Computed values

ordered Sn3.5Ge0.5Si3C [Pm, No. 6] by SG4 (remark: doubtful: it includes the strain energy of another functional's geometry) → mixing energy relative to Ge4Si3C and Sn4Si3C in the R3m structure -1.752 meV atom⁻¹